r²SCAN+U run on Ba3Hf2VO9 (space group C2/m) finished: gap slope with pressure = -15.0 meV/GPa, computed gap slope with log volume = 2.50 eV, computed least direct gap slope with log volume = 2.33 eV, log moment slope with log volume = 0.68, hydrostatic bulk modulus = 167 GPa
r2SCAN meta-GGA run on La3Au2Al4 (space group C2/m) finished: mean Bader basin volume (La) = 24.6 Å³, mean Bader basin volume (Au) = 35.7 Å³, mean Bader basin volume (Al) = 18.7 Å³
r²SCAN+U shifted to the HSE06 gap run on Li2MgVO4 (space group P2/m) finished: onset of direct absorption at 1 per μm = 3.41 eV, computed onset above band gap = 0.37 eV, onset of direct absorption at 10 per μm = 4.78 eV, direct absorption at 589 nm = 0.00 per μm, efficiency of an ideal solar cell 0.5 μm thick by direct absorption = 1.2 %
r2SCAN meta-GGA run on Mg3Ag12Al (space group P4/mmm) finished: mean Bader basin volume (Mg) = 6.2 Å³, mean Bader basin volume (Ag) = 20.5 Å³, mean Bader basin volume (Al) = 12.2 Å³
r²SCAN+rVV10 run on MgSnSb (space group Cm) finished: volume = 31.9 Å³ per atom
r2SCAN meta-GGA run on lithium trifluoroberyllate (LiBeF3) (space group C2/c) finished: mean Bader charge (Li) = 0.92 e, mean Bader charge (Be) = 1.79 e, mean Bader charge (F) = -0.90 e
r2SCAN meta-GGA run on Ba2Ag3ZnIn4 (space group P-4m2) finished: colour CIELAB (L*) = 85, colour CIELAB (a*) = -1, colour CIELAB (b*) = 15, colour CIELAB (C*) = 15
HSE06 hybrid DFT run on Sr2CuFeO3S (space group P4/nmm) finished: electron mass in the lightest direction = 14 m_e, electron density of states mass = 13 m_e, effective density of conduction states at 300 K = 1.2e+21 per cm³, hole mass = 1.3 m_e, hole mass in the lightest direction = 0.87 m_e, hole density of states mass = 3.3 m_e